First-principles data

When Ag on the Cu site (Ag_{Cu}) in GaCuPt₂Sr [#119] (1 of 5 replaced) is calculated with BEEF-vdW (remark: doubtful: it includes the strain energy of another functional's geometry), the energy of substitution is 0.32 eV.
We ran SevenNet-l3i5 (machine-learned potential) on Sb on the Ta site (Sb_{Ta}) in Ta₂MgO₆ [#136] (1 of 8 replaced) and found that its energy of substitution is 5.06 eV.
When Sn on the Sb site (Sn_{Sb}) (4-fold site) in AgPdBaSb₂ [#67] (1 of 12 replaced) is calculated with PBEsol, the energy of substitution is 0.08 eV.
When Co on the Au site (Co_{Au}) in AuLaO₃ [#11] (1 of 6 replaced) is calculated with r2SCAN, the energy of substitution is -1.76 eV.